Simulation summary

| formula | space group | system | theory | remark | maximum displacement of a host atom from its unrelaxed position [Å] |
|---|---|---|---|---|---|
| AlGa₃N₄ | P4̄3m, cubic | neutral H interstitial defect (Hᵢ), 32-site supercell | DFT (PBEsol) | - | 0.180 |
| Fe₂TeO₆ (iron(III) tellurate) | P4₂/mnm, tetragonal | neutral F interstitial defect (Fᵢ), 36-site supercell | DFT (PBE) | not the ground state | 0.696 |
| BaPbSSe | R3m, rhombohedral | neutral native Pb interstitial (Pbᵢ), 28-site supercell | DFT (PBE) | - | 1.520 |
| LaB6 | Pm-3m | neutral C interstitial, 28-atom cell | DFT (PBEsol) | - | 0.622 |
| Ge₇Si | R3m, rhombohedral | neutral H interstitial defect (Hᵢ), 32-site supercell | DFT (PBE) | - | 0.464 |
| FeB-type titanium monosilicide | Pnma, orthorhombic | neutral C interstitial defect (Cᵢ), 32-site supercell | r2SCAN meta-GGA | - | 0.175 |
| SeTeZn₂ | P3m1, trigonal | neutral native Se interstitial (Seᵢ), biaxially strained by +3% in the (0001) plane, cell of 36 atoms | DFT (PBEsol) | - | 1.016 |
| rock salt cadmium monoxide | - | neutral Cu interstitial defect (Cuᵢ), 32-site supercell | DFT (PBE) | - | 0.387 |
| AlCo₂Fe₃ | P4/mmm, tetragonal | neutral C interstitial defect (Cᵢ), 24-site supercell | DFT (PBEsol) | - | 0.369 |
| HfO₈Zr₃ | I4̄2m, tetragonal | neutral native O interstitial (Oᵢ), 24-site supercell | DFT (PBE) | - | 0.907 |
| AlB2-type yttrium diboride | P6/mmm, hexagonal | neutral H interstitial defect (Hᵢ), 24-site supercell | r2SCAN meta-GGA | - | 0.064 |
| GeSiTiZr | Pm, monoclinic | neutral C interstitial defect (Cᵢ), 32-site supercell | DFT (PBEsol) | - | 0.151 |